α-quartz SiO2(10-10) with 7.6 vicinal silanols per nm² and adsorbed BCl3, coverage 0.76 per nm², intact / rev-vdW-DF2//r2SCAN+rVV10 (remark: the same calculation in r2SCAN+rVV10 missed its lab check) / adsorption energy (negative if bound) -0.55 eV
bare InP(110) facet, reaction AlMe3 → AlMe2* + Me* (dissociative adsorption), 1.47 nm² cell / RPBE//r2SCAN+rVV10 (remark: r2SCAN+rVV10 missed its lab check on barriers) / activation energy from the adsorbed state 0.19 eV / ΔE‡ measured from the infinitely separated reactants -0.03 eV / reverse barrier height E_b,rev 0.05 eV
O_i near the SiO2/GaN interface, both polar faces of GaN, 0.8 Å into the amorphous SiO2 from interface 1, the Ga face, (0001), of GaN against SiO2, bonded to 2 Ga + 1 Si at charge +1, bonded to 1 Ga + 1 Si at charge -2 / HSE06 (remark: one site in one model; the defect moves or rebonds away from this site) / net magnetic moment (spin only) in charge state +1 1 μB / shortest interatomic distance from the O atom to a bonded neighbour, Si, charge state +1 1.688 Å / Q(O) from IAO analysis, charge state +1 -0.80 e / maximum on-site spin moment from Hirshfeld partitioning, on N, charge state +1 0.43 μB
tetragonal SrTiO3 [I4/mcm], Mn on Ti's site, net spin 4 μB at charge -1 and 5 μB at charge -2 / DD-r2SCAN (remark: depends on the cell's size; may include a distortion of the host itself) / mass-weighted displacement ΔQ between charge states -1 and -2 2.84 amu^½ Å / maximum ionic displacement between the -1 and -2 charge states 0.23 Å
Si, (S(Si)–O(i)) defect complex, net spin 0 μB at charge +2 and 1 μB at charge +1 / r2SCAN (remark: such values missed their lab check) / E_rel (q = +2, from the q = +1 geometry) 0.19 eV / Huang–Rhys factor S for relaxation in charge state +2 from the geometry of charge state +1 8.7 / effective phonon frequency ħΩ for charge state +2 in the +2/+1 configuration coordinate diagram 22 meV / E_rel (q = +1, from the q = +2 geometry) 0.10 eV / Huang–Rhys factor S for relaxation in charge state +1 from the geometry of charge state +2 5.4 / effective phonon frequency ħΩ for charge state +1 in the +2/+1 configuration coordinate diagram 18 meV
CoSi2(110), Co/Si-terminated: C2H2* → 2 CH* / r2SCAN+rVV10//rev-vdW-DF2 (remark: the same calculation in rev-vdW-DF2 missed its lab check) / forward barrier E_a,fwd, referenced to the adsorbed reactant 2.01 eV / apparent activation barrier, referenced to the gas-phase reactant -1.02 eV
polar orthorhombic (Pca2_1) ZrO2, Mg on 3.12% of cation sites, compensating O vacancies on 1.56% of O sites, uncompensated O vacancies on 1.56% of O sites, stress-free, one quasi-random Zr31MgO62 cell, uniform polarization reversal with oxygen crossing the cation planes, through Pbcm / LDA (remark: not checked against measurements) / energy barrier for polarization reversal 119.7 meV per formula unit / ΔE(reversed − initial), same dopant site occupancy 9.0 meV per formula unit / P_s = ΔP/2 along the c axis 65.3 μC/cm²
cubic NiSi2 [Fm-3m], interstitial Nb (Nb(i)) diffusion / RPBE on r2SCAN geometries (remark: not checked against measurements; a lower path may be missing) / activation energy for migration in three dimensions 4.85 eV / formation energy of the highest transition state for Nb migration, referenced to bulk Nb 4.77 eV
reaction Mo(PhEt)2* → Mo(cyclo[C(CHCH3)CHCHCHCHCH])(PhEt)* + H* on Mo(321) precovered with 9.0 NH per nm², 1.67 nm² cell, PhEt: ethylbenzene / harmonic transition-state theory on rev-vdW-DF2 (remark: this method missed its lab check on clean surfaces' barriers; the layer rearranges into a higher form than its reference, and a lower one may exist; the search may have missed a lower arrangement of the layer; may be too fast, as any rise to the separated fragments isn't counted) / log10(k_1/s⁻¹), forward step, T = 200 °C -1.1 / log10(k_1/s⁻¹), forward step, T = 300 °C 1.0 / log10(k_1/s⁻¹), forward step, T = 400 °C 2.6 / base-10 logarithm of the reaction probability per incident gas molecule at 300 °C, if not blocked by the layer -11.2
amorphous Si3N4 slab bearing 4.3 NH2 and 4.3 NH per square nanometer of surface, etch step (*N)2(*NH)SiF + HCl(g) → (*N)(*NH)SiClF + *NH (HCl breaking the Si-N back bond (to *N)), at the Si that starts bonded to F at 1.61, N at 1.70, N at 1.78 and N at 1.82 Å, whose 1.78 Å bond breaks, 1.16 nm² cell / r2SCAN+rVV10 (remark: its edge-sharing tetrahedra may be unusually reactive; one patch of a glass that a learned potential made; one site of one small amorphous model; the surface is metastable, as it has a lower form) / outward dipole moment of the cell with the products adsorbed, relative to the unreacted surface -0.15 e Å
reaction SeCl(NiPr2)(g) + e⁻ → SeCl⁻(g) + NiPr2(g) / r2SCAN-D4//ωB97X-D3(BJ) (remark: not checked against measurements) / 0 K thermochemical limit for the reaction -0.16 eV
beta-Ga2O3 [C2/m], Mo on Ga's site, charge 0, spin 3/2, on the Ga site with 6 O at a mean 2.00 Å, about Cs symmetry, nucleus: Ga with 6 O at 1.93 to 2.09 Å, 3.12 Å from the atom with the most spin, mean of 2 alike / PBEsol on HSE06 geometries / nuclear quadrupole coupling constant (NQCC) of gallium-69 11.5 MHz / Voronoi atomic spin population ρ 0.011 electrons
bixbyite In2O3 [Ia-3], Ru(In) defect, on the In site with 6 O neighbours at a mean 2.18 Å, net spin 2 μB at charge +1 and 1 μB at charge 0 / r2SCAN + one-dimensional multiphonon theory with HSE06 coupling (remark: a real capture probably passes through an excited state; one charge would lose its carrier to a band; the host also self-traps holes; from an extrapolated curve; other routes probably dominate; such values missed their lab check badly, and real capture can be far faster) / direct multiphonon hole capture cross-section at 300 K, charge state 0 4.6e-22 cm²
gaseous TeCl(NEt2), name: chloro(diethylamido)tellurium / binary-encounter-Bethe (BEB) theory on G0W0 levels//ωB97X-D3(BJ) (remark: not checked against measurements) / total electron ionization cross section at 10 eV 0.722 Å² / total electron ionization cross section at 12 eV 1.76 Å² / total electron ionization cross section at 15 eV 4.59 Å² / total electron ionization cross section at 20 eV 9.88 Å² / total electron ionization cross section at 30 eV 17.1 Å² / total electron ionization cross section at 50 eV 22.5 Å²
amorphous mixed oxide of indium, gallium and zinc in the atomic proportions 1:3:2, Ga atom (bonded to 4 O; 2.43 Å from the defect) at interstitial H (charge -1; as H on metal; nearest metals In at 1.8 Å, In at 2.3 Å, Ga at 2.4 Å, Ga at 2.7 Å and Ga at 3.1 Å) / r2SCAN (remark: such values missed their lab check; a learned potential made the glass; usually not the lowest form at this charge; includes a lasting rearrangement of the glass) / ⁷¹Ga quadrupole coupling constant (C_Q) 11.6 MHz / quadrupole asymmetry parameter η 0.69
ZnO, (Al(Zn)–Cu(Zn)) defect complex, charge +1, spin 1/2, about Cs symmetry, nucleus: Cu with 4 O at 1.92 to 2.18 Å, part of the defect and with the most spin / DD-PBE0 on HSE06 geometries (remark: not checked against measurements) / ⁶³Cu quadrupole coupling constant C_Q 124 MHz